At the r2SCAN+rVV10 level, SnSi₄C [No. 156] (-1% biaxial strain in the (0001) plane) shows a density of electronic states g(E) within roughly 0.4 eV on either side of the Fermi level of 0.207 states/eV per atom, an E_strained − E_unstrained of 1.563 meV atom⁻¹ and a mean biaxial stress (tension positive) of -1.456 GPa. At the r2SCAN+rVV10 level, K₂ZrTiO₆ [No. 8] (+0.8% uniaxial strain along [100]) shows an average volume per atom of 13.3 Å³ per atom. According to PBEsol, Co₆PdNi [No. 25] has a ΔH_f of 0.04 eV atom⁻¹. According to HSE06+D3(BJ), ZrP2O6Cl2 [P-3m1] has a theoretical energy band gap of 5.75 eV. At the r2SCAN level, MnP-type palladium monosilicide [No. 62] (at 1.5 GPa) shows a density of electronic states g(E) within roughly 0.2 eV on either side of the Fermi level of 0.232 states/eV per atom. At the PET-OMat-S (machine-learned potential) level, AuCu₂Ag [No. 123] shows a VRH shear modulus G of 32.38 GPa, a modulus of elasticity (Hill average) of 89.37 GPa, a C11 of 166.0 GPa, a C12 of 92.27 GPa, a C13 of 116.7 GPa and a C33 of 134.6 GPa. According to PET-OMAD-S (machine-learned potential), Al₅As₄Bi [No. 82] has a C44 of 43.12 GPa, an isotropic Poisson ratio (VRH) of 0.271, a longitudinal wave speed c_L in a polycrystal of 4.880 km/s, a speed of sound (shear waves, polycrystal) of 2.735 km/s and an elastic-constant Debye temperature T_D of 312.4 K. At the HSE06 level, MgY [Pm-3m] (on the lattice of MgLa) (remark: doubtful) shows an isotropic Poisson ratio (VRH) of 0.181. According to HSE06, CeNiAlSn3 [Cmcm] has an average volume per atom of 21.6 Å³ per atom. At the LDA level, C₁₀H₁₀Cl₄N₂Pt [No. 12] shows a theoretical minimum direct band gap of 0.742 eV. At the RPA@r2SCAN level, fluorite titanium dioxide [No. 225] shows a relative energy E_rel (reference: Pbcn structure) of 259.2 meV atom⁻¹. According to PBEsol, AuGaSe₂ [No. 166] has a lowest Γ-point phonon frequency excluding acoustic modes (imaginary reported as negative) of 50.35 cm⁻¹. In the lab, PbWO4 (I41/a) shows a static permittivity of 21.4 (ceramic, microwave frequency). According to PBEsol, lead tungstate (PbWO₄) [No. 141] has a low-frequency dielectric constant of 20.4. At the mBJ level, K₂H₂Te [No. 15] (remark: doubtful) shows a directional harmonic mean hole mass ⟨1/m_h*⟩⁻¹ of 8.717 mₑ. According to WC, Sc₃GeN [No. 221] (at 3 GPa) has a theoretical energy band gap of 0.00 eV. According to r2SCAN, CsLaSn2O6 [P4/mmm] (-1.5% uniaxial strain along [001]) has a lattice constant a of 4.139 Å, a unit-cell parameter c of 8.099 Å, a ρ of 7.244 g/cm3, an average nearest-neighbor distance of 2.208 Å, a minimum first-shell coordination distance d_min of Sn of 2.022 Å and a longest Sn–X distance (X = first-shell neighbor) of 2.092 Å.